First-principles data

Compound & Space group & Case & Functional & Remark & Result & measured \\
\hline
L10 NiFe & - & under +3.6% shear between [001] and [100] & DFT (LDA) & - & mean density of states in a window of roughly ±0.2 eV centred on E$_F$ 0.751 states/eV per atom; mean Fermi velocity ⟨v$_F$⟩ 3.872 10⁵ m/s; spin polarization near the Fermi level -4.09 %; largest local spin magnetic moment μ$_{spin}$ 2.305 μ_B; E$_{strain}$ 6.787 meV per atom; τ$_{shear}$ 5.833 GPa & unstrained Fe0.5Ni0.5 (alloy, Fm-3m): ordered moment = 2.6 μB (for Fe, neutron diffraction and magnetometry) \\
CrB-type ScGa & - & - & DFT (r2SCAN) & doubtful: two programs disagree under PBEsol & mean density of states in a window of roughly ±0.2 eV centred on E$_F$ 0.770 states/eV per atom; direction-averaged Drude plasma frequency 3.621 eV; product of resistivity and electron mean free path, averaged over directions 13.82 10⁻¹⁶ Ω m² & - \\
NiAg3In2 & P2/m & - & hybrid DFT (HSE06) & - & mean density of states in a window of roughly ±0.2 eV centred on E$_F$ 0.269 states/eV per atom & - \\
Al$_4$Sb$_3$Se & Pmm2, orthorhombic & - & r²SCAN-L & - & mean density of states in a window of roughly ±0.2 eV centred on E$_F$ 0.266 states/eV per atom & - \\
TiMo$_2$Si$_2$C$_5$ & R3m, rhombohedral & - & hybrid DFT (HSE06) & - & mean density of states in a window of roughly ±0.2 eV centred on E$_F$ 0.335 states/eV per atom & - \\
1T-chromium ditelluride & P$\bar{3}$m1, trigonal & - & rVV10+SOC & - & mean density of states in a window of roughly ±0.2 eV centred on E$_F$ 0.544 states/eV per atom; largest local spin magnetic moment μ$_{spin}$ 2.745 μ_B; maximum magnitude of the site-projected orbital moment 0.008 μ_B & - \\
Cu$_3$Sc & I4/mmm, tetragonal & - & vdW-DF-cx & - & mean density of states in a window of roughly ±0.2 eV centred on E$_F$ 0.468 states/eV per atom; mean Fermi velocity ⟨v$_F$⟩ 4.964 10⁵ m/s & - \\
SiSn & R$\bar{3}$m, rhombohedral & - & hybrid DFT (HSE06) & - & mean density of states in a window of roughly ±0.2 eV centred on E$_F$ 0.111 states/eV per atom & - \\
Al$_4$P$_3$As & R$\bar{3}$m, rhombohedral & - & SOGGA & - & mean density of states in a window of roughly ±0.2 eV centred on E$_F$ 0.296 states/eV per atom & - \\
La2IrGaSb & P4/mmm & lattice parameters set to La2CoGaSb values & r²SCAN+rVV10 & - & mean density of states in a window of roughly ±0.2 eV centred on E$_F$ 0.393 states/eV per atom & - \\
La$_2$AuZnSi$_2$ & P$\bar{6}$m2, hexagonal & - & DFT-PBEsol & - & mean density of states in a window of roughly ±0.2 eV centred on E$_F$ 0.898 states/eV per atom; G$_H$ 45.22 GPa; modulus of elasticity (Hill average) 116.0 GPa; second-order elastic constant C$_{11}$ 167.7 GPa; second-order elastic constant C$_{12}$ 63.21 GPa; second-order elastic constant C$_{13}$ 64.03 GPa & - \\
TiNi$_2$Si & P6$_3$/mmc, hexagonal & using the ScNi$_2$Si cell parameters & r²SCAN-L & - & mean density of states in a window of roughly ±0.2 eV centred on E$_F$ 0.900 states/eV per atom & - \\
SrPtCu$_4$ & P$\bar{6}$m2, hexagonal & - & HISS+SOC & - & mean density of states in a window of roughly ±0.2 eV centred on E$_F$ 0.245 states/eV per atom & - \\
NiAs-type nickel antimonide & - & - & DFT (LDA) & - & mean density of states in a window of roughly ±0.2 eV centred on E$_F$ 0.539 states/eV per atom; mean Fermi velocity ⟨v$_F$⟩ 6.474 10⁵ m/s & - \\
gamma-indium(III) sulfide & P$\bar{3}$m1, trigonal & using the Y$_2$S$_3$ cell parameters & DFT (r2SCAN) & doubtful & mean density of states in a window of roughly ±0.2 eV centred on E$_F$ 0.139 states/eV per atom & - \\
TiZnIn$_2$ & P4/mmm, tetragonal & using the ScZnIn$_2$ cell parameters & HISS & - & mean density of states in a window of roughly ±0.2 eV centred on E$_F$ 0.275 states/eV per atom & - \\
C3 Ge1 Nb1 Si2 Sn1 & No. 8 & lattice parameters set to GePbSi2C3Sn values & DFT (LDA) & - & mean density of states in a window of roughly ±0.2 eV centred on E$_F$ 0.483 states/eV per atom & - \\
CaYS$_2$ & R$\bar{3}$m, rhombohedral & - & DFT (r2SCAN) & - & mean density of states in a window of roughly ±0.2 eV centred on E$_F$ 0.335 states/eV per atom; mean Fermi velocity ⟨v$_F$⟩ 6.685 10⁵ m/s; direction-averaged Drude plasma frequency 4.697 eV; ħω_p,ab 5.056 eV; intraband plasma frequency ω$_p$ (E ∥ c) 3.880 eV; product of resistivity and electron mean free path, averaged over directions 17.00 10⁻¹⁶ Ω m² & - \\
Co2NiAl & P4/mmm & at 12 GPa & DFT (LDA) & - & mean density of states in a window of roughly ±0.2 eV centred on E$_F$ 1.383 states/eV per atom; mean Fermi velocity ⟨v$_F$⟩ 1.994 10⁵ m/s; spin polarization near the Fermi level -32.21 %; largest local spin magnetic moment μ$_{spin}$ 0.932 μ_B & - \\
Nb3B4 & Immm & +4.5% shear strain between [010] and [001] & HISS & - & mean density of states in a window of roughly ±0.2 eV centred on E$_F$ 0.238 states/eV per atom; E$_{strain}$ 17.35 meV per atom; τ$_{shear}$ 12.13 GPa & - \\
Y2AlSi2 & Immm & +1% biaxial strain in the (001) plane, other dimensions held & MS2 & - & mean density of states in a window of roughly ±0.2 eV centred on E$_F$ 0.464 states/eV per atom & - \\
Ga$_2$Al$_2$PSb$_3$ & R3m, rhombohedral & - & DFT (LDA) & - & mean density of states in a window of roughly ±0.2 eV centred on E$_F$ 0.042 states/eV per atom & - \\
ScZn$_5$ & F$\bar{4}$3m, cubic & using the ScCu$_5$ cell parameters & TPSS & - & mean density of states in a window of roughly ±0.2 eV centred on E$_F$ 0.366 states/eV per atom & - \\
Y3InO & Pm-3m & - & WC & - & mean density of states in a window of roughly ±0.2 eV centred on E$_F$ 0.549 states/eV per atom; G$_H$ 51.11 GPa; modulus of elasticity (Hill average) 128.6 GPa; second-order elastic constant C$_{11}$ 157.3 GPa; second-order elastic constant C$_{12}$ 54.33 GPa; second-order elastic constant C$_{44}$ 50.85 GPa & - \\
Ti$_3$Zr$_3$Au$_2$ & R32, rhombohedral & using the Ti$_3$Nb$_3$Au$_2$ cell parameters & DFT-PBEsol & - & mean density of states in a window of roughly ±0.2 eV centred on E$_F$ 0.897 states/eV per atom & - \\
V$_2$NP & P6$_3$/mmc, hexagonal & - & DFT (LDA) & - & mean density of states in a window of roughly ±0.2 eV centred on E$_F$ 0.618 states/eV per atom & - \\
MnPbAl$_2$ & I4/mmm, tetragonal & using the MnGaAl$_2$ cell parameters & DFT (LDA) & - & mean density of states in a window of roughly ±0.2 eV centred on E$_F$ 0.705 states/eV per atom; mean Fermi velocity ⟨v$_F$⟩ 3.181 10⁵ m/s; spin polarization near the Fermi level -29.43 %; largest local spin magnetic moment μ$_{spin}$ 1.957 μ_B & - \\
TaAuCo & P6$_3$/mmc, hexagonal & - & WC & doubtful & mean density of states in a window of roughly ±0.2 eV centred on E$_F$ 0.763 states/eV per atom & - \\
CaZnPN & P4/nmm, tetragonal & using the CaNiPN cell parameters & vdW-DF-cx & - & mean density of states in a window of roughly ±0.2 eV centred on E$_F$ 0.177 states/eV per atom & - \\
Cu2GeTe3 & Imm2 & -2.25% uniaxial strain along [001], other dimensions held & r²SCAN+SOC & - & mean density of states in a window of roughly ±0.2 eV centred on E$_F$ 0.141 states/eV per atom; E$_{strain}$ 3.199 meV per atom; σ$_{uniaxial}$ (tensile > 0) -1.714 GPa & - \\
VN$_2$S$_6$ & R3, rhombohedral & (0001) plane strained biaxially by +2.25%, remaining dimensions unchanged & vdW-DF-cx & - & mean density of states in a window of roughly ±0.2 eV centred on E$_F$ 0.388 states/eV per atom & - \\
CaSc$_2$Pt$_3$ & P4/mmm, tetragonal & - & DFT-PBEsol & - & mean density of states in a window of roughly ±0.2 eV centred on E$_F$ 0.541 states/eV per atom & - \\